Calculated properties

When Ba2HIO6 (Cm) is calculated with HSE06, the theoretical band gap is 4.24 eV.

When Sr₂InN (strontium indium nitride) (Pmma, no. 51) is calculated with HSE06, the theoretical band gap is 0.00 eV.